* W3HfSe6Te2 (Pmm2): PBE+D3(BJ) mean atomic volume 22 Å^3/atom
* CrCuKN2 (P-4m2, #115): PET-OMat-S (machine-learned potential) formation enthalpy 0.0 eV per atom
* MoW2TaS8 (P3m1, #156), +1.5% axial strain in the [1-100] direction: GFN1-xTB (tight binding) (remark: doubtful: it relaxed to a cell whose proportions differ from the given one's by over 8%) mean atomic volume 17 Å^3/atom
* ZnMg2O3 (P-3m1, #164), biaxially strained by -1% in the (0001) plane: HSE06@PBE calculated band gap 5.4 eV